| Crystal | Symmetry | Case | Theory | Remark | Result |
|---|---|---|---|---|---|
| In-Ga-Zn oxide (amorphous, 5:1:6 metal atomic ratio) | - | Ga atom (bonded to 4 O at 1.82 to 1.86 Å), non-defective cell, melt-quench realization 3 | HSE06 on r2SCAN geometries | such values missed their lab check; a learned potential made the glass | quadrupole coupling C_Q of ⁷¹Ga 12.5 MHz |
| cubic CoSi | P2_13 | freestanding 0.62-nm-thick (110)-oriented thin film, 12-atomic-layer slab, Si-terminated on both sides, each cut 0.58 Å above the next Co/Si layer, transport along [001] at 300 K | RPBE on rescaled r2SCAN geometries | not checked against measurements; functionals differ widely on its moments | ballistic conductance per width (Fermi level shifted by -0.2 eV) 2.64 G₀/nm; ballistic conductance per width (Fermi level shifted by -0.1 eV) 2.14 G₀/nm; ballistic conductance per width (Fermi level shifted by +0.1 eV) 3.30 G₀/nm; ballistic conductance per width (Fermi level shifted by +0.2 eV) 3.63 G₀/nm |
| tetragonal ScCu2Si2 | I4/mmm | r2SCAN-optimized geometry | PBEsol + Boltzmann transport with a constant relaxation time | the same calculation in r2SCAN missed its lab check on Hall coefficients for a constant mean free path | ordinary weak-field Hall coefficient at 295 K (negative if electron-like) (field along a) 2.53 ×10⁻¹⁰ m³/C; ordinary weak-field Hall coefficient at 295 K (negative if electron-like) (field along c) 0.534 ×10⁻¹⁰ m³/C; ordinary weak-field Hall coefficient at 295 K (negative if electron-like) (averaged over directions) 1.86 ×10⁻¹⁰ m³/C |
| orthorhombic Y2Ir3Ge5 | Ibam | after r2SCAN structural relaxation, unit cell with c < a < b | r²SCAN | - | product ρλ of resistivity and mean free path (constant mean free path, along a) 32.9 ×10⁻¹⁶ Ω m²; product ρλ of resistivity and mean free path (constant mean free path, along b) 28.1 ×10⁻¹⁶ Ω m²; product ρλ of resistivity and mean free path (constant mean free path, along c) 30.1 ×10⁻¹⁶ Ω m²; product ρλ of resistivity and mean free path (constant mean free path, from the conductivity's mean over directions) 30.3 ×10⁻¹⁶ Ω m² |
| In-Ga-Zn oxide (amorphous, 4:2:3 metal atomic ratio) | - | Ga atom (bonded to 4 O; to 5 O without the defect; 2.21 Å from the defect) at an O vacancy (charge +2; the missing O was bonded to 1 In, 2 Ga and 1 Zn; nearest metals In at 2.2 Å, Ga at 2.2 Å, Ga at 2.4 Å, Zn at 3.1 Å and Ga at 3.2 Å) | r²SCAN | such values missed their lab check; a learned potential made the glass; the structure isn't a minimum in HSE06 | quadrupole coupling C_Q of ⁷¹Ga -24.7 MHz; field-gradient asymmetry η 0.64 |
| Sn on Ga's site with added H near the interface of amorphous HfO2 on amorphous InGa3Zn2O8 | - | 6.3 Å into the amorphous InGa3Zn2O8 from interface 1 | HSE06 | one site in one model | net spin moment (charge state +2) 0.00 μB |
| isolated neutral Ne–V atom pair | - | lowest-energy electronic state found | scalar-relativistic r2SCAN | - | highest occupied orbital energy (1.5 Å apart) -2.47 eV; highest occupied orbital energy (1.6 Å apart) -2.44 eV; highest occupied orbital energy (1.8 Å apart) -2.50 eV; highest occupied orbital energy (2 Å apart) -2.60 eV; highest occupied orbital energy (2.2 Å apart) -2.67 eV; highest occupied orbital energy (2.4 Å apart) -2.72 eV |
| a Ge dangling bond (backed by three Ge) with added F near the interface of nitrided GeO2 on Ge(001) | - | 0.9 Å into the Ge from interface 1 | r²SCAN | one site in one model; the site was built around H, so may be tight; a lower structure may be missing; not checked against measurements | passivation reaction energy (negative if exothermic) exchanging atoms with F2 molecules (Fermi level at mid-gap of Ge) -3.25 eV; passivation reaction energy (negative if exothermic) from HF, releasing 1/2 H2 (Fermi level at mid-gap of Ge) -0.43 eV |
| vacuum-separated ZrO2 (010) slab containing 8 cation layers and constructed from the monoclinic structure (space group P21/c) | - | nothing adsorbed on either face | one-shot HSE06 on r2SCAN+rVV10 orbitals and geometries | not checked against measurements; the k-mesh can miss a band edge | electron affinity (from the bulk band edge, mean of both faces) 3.50 eV |
| zinc-blende GaP | - | F atom occupying a P lattice site, 1×10²⁰ cm⁻³ defects in the +2 charge state, F displaced from the lattice site on relaxation, without phonon–carrier scattering | r2SCAN + T-matrix and Boltzmann transport | this method missed its lab check on dopants that give free carriers | lattice thermal conductivity at 300 K (with only the defect's mass change) 101 W/(m K) |
| am-Ga2O3 | - | O atom (of a hydroxyl; neighbours Ga at 1.84 Å (which has 4 O), Ga at 1.87 Å (5 O); H at 1.006 Å; 1.01 Å from the defect) at interstitial H (charge +1; as a hydroxyl; nearest metals Ga at 2.3 Å, Ga at 2.4 Å, Ga at 2.4 Å, Ga at 2.8 Å and Ga at 3.0 Å) | HSE06 on r2SCAN geometries | such values missed their lab check; a learned potential made the glass | quadrupole coupling C_Q of ¹⁷O 6.61 MHz; field-gradient asymmetry η 0.39 |
| an antiparallel bilayer of PtSe2 on SnS2 in AbC BaC stacking | - | sites lettered from the bottom, anions in capitals, strained to a common lattice | rev-vdW-DF2 with spin-orbit coupling | not checked against measurements; rough, as the gap is nearly or fully closed | calculated band gap 0.0 eV |
| PbZrO3 crystallized in a perovskite lattice | - | monodomain R3c crystal, stress-free lattice, a ≤ b ≤ c in the pseudocubic frame, fixed-strain values at 0 K | r2SCAN+rVV10 with PBEsol's Born charges and ε∞ | not checked against measurements; the cell is polar, so this may be a frozen ferroelectric's response | permittivity between fields of ±1 MV/cm (along b) 86.7; polarization induced by 1 MV/cm (along b, in the stiffer sense) 5.63 μC/cm²; energy density stored at 1 MV/cm (along b, in the stiffer sense) 2.69 J/cm³; polarization induced by 1 MV/cm (along b, in the softer sense) 9.54 μC/cm²; energy density stored at 1 MV/cm (along b, in the softer sense) 5.47 J/cm³ |
| gas-phase dissociative electron attachment e⁻ + SiH2Me2 → SiH2Me + CH3⁻ | - | - | PBE0-D3(BJ)//ωB97X-D3(BJ) | not checked against measurements | thermochemical threshold energy at 0 K 3.77 eV |
| In-Ga-Zn oxide (amorphous, 1:3:6 metal atomic ratio) | - | Zn atom (bonded to 4 O; 3.50 Å from the defect) at an O vacancy (charge 0; the missing O was bonded to 1 In, 1 Ga and 1 Zn; nearest metals Ga at 1.7 Å, In at 1.8 Å, Zn at 2.5 Å, Zn at 3.3 Å and Zn at 3.5 Å) | LAK on r2SCAN geometries | such values missed their lab check; a learned potential made the glass | quadrupole coupling C_Q of ⁶⁷Zn 23.2 MHz |
| polar orthorhombic (Pca21) HfO2 with Ti on 6.25% of the cation sites | - | (001) film at +1% biaxial strain, one quasi-random Hf30Ti2O64 cell | LDA | not checked against measurements | mean static permittivity (at fixed strain) 24.2; static permittivity normal to the film (at fixed strain) 23.6; mean optical permittivity 5.31; static permittivity along the long axis a (at fixed strain) 21.4; static permittivity along b (at fixed strain) 27.5; static permittivity along the polar axis c (at fixed strain) 23.6 |
| clean (100) surface of TiC | - | etch step NF3(g) → F (on 1 Ti) + NF2 (on 1 Ti) (NF3 breaking its N-F bond), 1.21 nm² surface cell | RPBE//r2SCAN+rVV10 | not checked against measurements; a structure isn't fully relaxed; the path was followed in a higher electronic state | activation barrier (from the adsorbed state) 0.10 eV; transition-state energy (relative to the separated reactants) 0.27 eV; reverse barrier 1.60 eV; overall barrier (largest rise from any state to a later one) 0.27 eV |
| antipolar orthorhombic ZrO2 (Pbca) with 12.5% of the cations replaced by Ta and 6.25% of the anions by N | - | fully relaxed, single Zr28Ta4O60N4 SQS | r²SCAN | not checked against measurements | energy relative to the polar Pca21 phase -3.2 meV per formula unit |
| NH3 adsorbed on Mo(111) | - | surface cell area 1.2 nm² | r2SCAN+rVV10//rev-vdW-DF2 | - | mean adsorption energy per adsorbate (negative if bound) (0.8 per nm²) -1.20 eV; mean adsorption energy per adsorbate (negative if bound) (3.3 per nm²) -1.08 eV; mean adsorption energy per adsorbate (negative if bound) (5.8 per nm²) -0.92 eV; mean adsorption energy per adsorbate (negative if bound) (7.5 per nm²) -0.80 eV; mean adsorption energy per adsorbate (negative if bound) (9.2 per nm²) -0.68 eV |
| silicon (space group Fd-3m) substitutionally doped with tellurium to 9.2×10²⁰ atoms/cm³ (1.85 atomic percent) | - | periodic charge-neutral doping, pristine r2SCAN lattice constants, SOC not included | r²SCAN | the same calculation in HSE06 missed its lab check | optical effective mass (undoped host with as many electrons in rigid bands) 0.370 m_e; unscreened plasma energy (undoped host with as many electrons in rigid bands) 2.62 eV |
| N at the Σ5 (001) twist grain boundary in fcc Rh | - | most favorable segregation site, 1 solute per 0.72 nm² | r²SCAN | - | shortest N-Rh distance from the solute 1.95 Å; Bader charge of the N solute -0.87 e; Voronoi volume of the N solute 9.1 Å³ |
| non-crystalline In-Zn oxide of metal composition In:Zn = 2:1 | - | O atom (bonded to 4 In; 3.59 Å from the defect) at an O vacancy (charge +2; the missing O was bonded to 3 In; nearest metals In at 2.1 Å, In at 2.6 Å, In at 3.4 Å, In at 3.5 Å and In at 3.5 Å) | r²SCAN | not checked against measurements; a learned potential made the glass; without the cell's charged background, about 0.2 eV higher per unit of positive charge; with the core hole its sign may differ | initial-state O 1s binding-energy shift (relative to its element's mean in the defect-free film) 0.23 eV; initial-state O 1s binding-energy shift (relative to the same atom without the defect) 0.11 eV |
| gaseous LaF3⁺ | - | doublet, cation of: lanthanum trifluoride | ωB97X-D3(BJ) | - | zero-point energy 0.119 eV |
| W(CO)6 on α-quartz SiO2(0001) with 9.7 geminal silanols per nm² | - | adsorbed as the whole molecule, 0.70 per square nanometre | rev-vdW-DF2//r2SCAN+rVV10 | the same calculation in r2SCAN+rVV10 missed its lab check | adsorption energy (negative if bound) -0.44 eV |